First-principles data

| crystal | symmetry | case | theory | result | experiment |
|---|---|---|---|---|---|
| BiSrO₃ | R3̄, #148 | - | r2SCAN | mean atoms-in-molecules (AIM) charge on Sr 1.62 e; mean atoms-in-molecules (AIM) charge on Bi 2.16 e; mean atoms-in-molecules (AIM) charge on O -1.26 e | - |
| MgSr₂Te₃ | Pnma, #62 | - | r2SCAN+rVV10 | electron density-of-states effective mass 0.44 mₑ; N_C (300 K) 7.3e+18 cm⁻³; energy separation between the two lowest conduction bands 0.10 eV; effective hole mass 0.95 mₑ; hole density-of-states effective mass 0.96 mₑ; effective density of states for holes at T = 300 K 2.4e+19 cm⁻³ | - |
| PdHgLi₂Br₆ | P1, #1 | - | r2SCAN+rVV10 | ΔH_f -0.93 eV atom⁻¹ | - |
| Np₂CaK₃O₉ | P3m1, #156 | recoil-free γ-ray resonance absorption by neptunium-237 | r2SCAN | ⟨δ⟩ relative to NpAl₂ -70 mm/s | - |
| Ni₉V₂Hf | P4/mmm, #123 | - | r2SCAN | cell volume per atom 11.6 Å^3/atom | - |
| Ga₅Au₂Ba | Immm, #71 | - | r2SCAN | Re ε_r at 633 nm wavelength -7.5; absorptive part ε_2 of the complex permittivity for 633 nm light 27 | - |
| TaPu₃Rb₃Se₈ | R3̄m, #166 | - | r2SCAN+rVV10 | magnitude of the spin contribution to the plutonium magnetic moment in the presence of SOC 4.67 μB; magnitude of the spin contribution to the tantalum magnetic moment in the presence of SOC 0.57 μB; total spin magnetization with SOC 15.54 μB per formula unit | - |
| CuPtTa | Imm2, #44 | - | r2SCAN | DOS(E_F) 0.41 per eV per atom | - |
| AuPr₂P₂O | C2/m, #12 | - | r2SCAN | Drude plasma frequency 1.11 eV; square root of the mean-square Fermi velocity 3.76 ×10⁵ m/s; λ × ρ_0 162 ×10⁻¹⁶ Ω m²; minimum plasma energy ħω_p 0.67 eV; plasma frequency along the direction where it is highest 1.32 eV; ρλ along the most favorable axis 120 ×10⁻¹⁶ Ω m² | - |
| C20H12FeN8Pd | P-1 | - | r2SCAN+rVV10 shifted to the HSE06 gap | refractive index n at 11° from [010] (λ = 589 nm) 1.79; index of refraction at 45° to the a-axis for a wavelength of 589 nm 2.00; refractive index at 589 nm at 38° to the c axis 2.33 | - |
| NbK₂Br₆ | I4/mmm, #139 | - | r2SCAN+rVV10 shifted to the HSE06 gap | calculated optical absorption onset relative to E_g 0.49 eV; threshold energy for direct absorption of 10 per micrometer 3.33 eV; coefficient of direct absorption for 589 nm light 0.14 per μm; ideal solar cell efficiency for a 0.5 μm thick absorber with direct absorption only 8.7 % | - |
| Ba₇HfB₆O₁₈ | R3̄, #148 | - | r2SCAN | shear modulus G 30.6 GPa; elastic modulus 78.4 GPa; lateral contraction ratio ν 0.28; ρ_calc 5.14 g/cm³; bulk modulus 58.0 GPa; universal anisotropy factor A_U 0.17 | - |
| Rb2Cu2VTe4 | C222 | - | r2SCAN+rVV10 | NN V–Te separation 2.58 Å; NN Cu–Te separation 2.59 Å; NN Rb–Te separation 3.73 Å | - |
| GaMn₈Nb₃ | P3m1, #156 | - | r2SCAN | maximum spin moment within an atomic sphere 2.91 μB | - |
| Pt₃CoY₂Ge₄ | P4̄m2, #115 | - | r2SCAN | ρλ along the worst axis 22.3 ×10⁻¹⁶ Ω m² | - |
| Y₆SiSe₂S₃ | C2/m, #12 | - | r2SCAN | mean atoms-in-molecules (AIM) charge on Y 1.73 e; mean atoms-in-molecules (AIM) charge on Si -2.26 e; mean atoms-in-molecules (AIM) charge on Se -1.55 e; mean atoms-in-molecules (AIM) charge on S -1.67 e | - |
| HfNi₂Sb | P6₃/mmc, #194 | - | r2SCAN | density of states at the Fermi level with spin-orbit coupling 0.66 per eV per atom | - |
| NiFe3Sb2(PO4)6 | R3 | - | r2SCAN+U | NN P–O separation 1.49 Å; NN Fe–O separation 1.88 Å; NN Ni–O separation 1.97 Å; NN Sb–O separation 2.14 Å | - |
| Pb₃Mg₃TeO₁₄P₂ | P321, #150 | - | r2SCAN | band gap pressure coefficient 4.1 meV/GPa; calculated dE_g/d ln V -0.32 eV; calculated slope of the minimum direct gap vs. ln(V/V_0) -1.48 eV; bulk modulus 77.7 GPa | - |
| C₁₆H₈F₃NS₃ | P1̄, #2 | - | r2SCAN+rVV10 | S 3p PDOS per atom integrated over occupied states 3.8; mean energy of the filled sulfur 3p states measured from the valence band edge -3.92 eV; F 2p PDOS per atom integrated over occupied states 5.1; mean energy of the filled fluorine 2p states measured from the valence band edge -6.66 eV | - |
| Zn₇Cu₂Hf₃ | R3̄m, #166 | - | r2SCAN | mean atoms-in-molecules (AIM) charge on Hf 1.28 e; mean atoms-in-molecules (AIM) charge on Cu -0.50 e; mean atoms-in-molecules (AIM) charge on Zn -0.41 e | - |
| AlPS₄ | C2/m, #12 | - | r2SCAN+rVV10 | mean atoms-in-molecules (AIM) charge on Al 2.36 e; mean atoms-in-molecules (AIM) charge on P 1.51 e; mean atoms-in-molecules (AIM) charge on S -0.97 e | - |
| NpH3CPO5 | P-1 | - | r2SCAN+rVV10 | energy separation to the next valence band of the same spin 0.98 eV | - |
| In₃Sc₇N₂ | Cmmm, #65 | - | r2SCAN | cell volume per atom 18.6 Å^3/atom | - |
| ZnCo₂Si | Fm3̄m, #225 | - | r2SCAN | mean atoms-in-molecules (AIM) charge on Co -0.31 e; mean atoms-in-molecules (AIM) charge on Zn 0.37 e; mean atoms-in-molecules (AIM) charge on Si 0.24 e | - |
| NiCo₅ | P6̄2m, #189 | - | r2SCAN | interband ε_2 averaged over 800–2500 nm 32 | - |
| Ti₃Sb₂ | Pnma, #62 | - | r2SCAN | density of states at the Fermi level with spin-orbit coupling 0.53 per eV per atom | - |
| Zr₂PuBa₃O₉ | P3̄m1, #164 | - | r2SCAN | electron effective mass along the c axis 44 mₑ | - |
| MnCu₄S₄ | I4̄2m, #121 | - | r2SCAN | principal component of the electric field gradient at the manganese site 0.65 ×10²¹ V/m²; electric field gradient asymmetry η at the manganese nucleus 0.00; modulus of the manganese nuclear quadrupole coupling e²Qq/h 5.21 MHz; maximum manganese nuclear quadrupole resonance (NQR) frequency 1.56 MHz; principal component of the electric field gradient at the sulfur site 2.25 ×10²¹ V/m²; electric field gradient asymmetry η at the sulfur nucleus 0.35 | - |
| Pd8GeSb2 | C2/m | - | r2SCAN | Sb 5s PDOS per atom integrated over occupied states 1.5; DOS-weighted average of E − E_F over occupied Sb 5s states -10.37 eV; Sb 5p PDOS per atom integrated over occupied states 3.2; DOS-weighted average of E − E_F over occupied Sb 5p states -4.53 eV | - |
| Co2Ge3Se3 | R-3 | - | r2SCAN | shear modulus G 79.6 GPa; elastic modulus 191 GPa; lateral contraction ratio ν 0.20; ρ_calc 6.67 g/cm³; bulk modulus 106 GPa; universal anisotropy factor A_U 0.09 | CoGe1.5Se1.5 (alloy, rhombohedral, R-3): density = 6.643 g/cm³ (X-ray density) |
| CoCrV4O12 | P1 | - | r2SCAN+U | Pugh's ductility index (B/G) 2.16; longitudinal speed of sound 5.74 km s⁻¹; shear wave velocity 3.07 km s⁻¹; mean sound velocity v_m 3.43 km s⁻¹; Θ_D 433 K; minimum phonon thermal conductivity 1.2 W/m·K | - |